Calculated properties

We ran r²SCAN on an In atom (bonded to 5 O at 2.02 to 2.36 Å) in a-InGaZnO4 (low density, 5.24 g/cc) (melt-quench model no. 4, without defects) (remark: such values missed their lab check, which had only other elements; a learned potential made the glass) and found that its quadrupole coupling C_Q of ¹¹⁵In is 147 MHz and its field-gradient asymmetry η is 0.55.